First-principles data

The reaction CoCp2 → Co(C5H5)* + C5H5* (CoCp2 = bis(cyclopentadienyl)cobalt) at a full inhibitor layer of butanethiol (bound by BuSH → C4H9S* + ½ H2; 5.7 per nm²), less one molecule per cell, on Ru (0001), bare (1.57 nm² slab cell, gas phase at 10 Pa) was studied in transition-state theory on r2SCAN+rVV10 (remark: not checked against measurements; an upper limit; from a constrained structure, not a true saddle; the true top may be higher; with estimated vibrations), where its log10(A / s⁻¹) for the reaction from the adsorbed state at 250 °C equals 11.3 and its log10(k/s⁻¹) from the adsorbed state at 250 °C equals -1.4.
Within transition-state theory on ωB97M-V//r2SCAN+rVV10, tetrakis(dimethylamido)hafnium adsorbed on a full inhibitor layer of phenol (bound by phenol → C6H5O* + H*; 1.7 per nm²), less one molecule per cell, on a-Si3N4 slab terminated by NH2 (4.3 nm⁻²) and NH (4.3 nm⁻²) (1.16 nm² slab cell, gas phase at 10 Pa) (remark: not checked against measurements; one patch of a glass that a learned potential made; the slab has a lower form; with estimated vibrations) is found to have a log10 θ_mol,eq (fractional, non-reactive) at 250 °C of -7.2.